r2SCAN+rVV10 gives Sr4Cr5O9 (Cmmm) a magnetic moment per atom of 0.00 μB/atom.
DFT-r2SCAN gives LuTaO4 (P21212) a magnetic moment per atom of 0.00 μB/atom.
r2SCAN+rVV10 predicts that RbAg2Br3 (#36) has a magnetic moment per atom of 0.00 μB/atom.
DFT-r2SCAN gives ThTi2H6 (#166) a magnetic moment per atom of 0.00 μB/atom.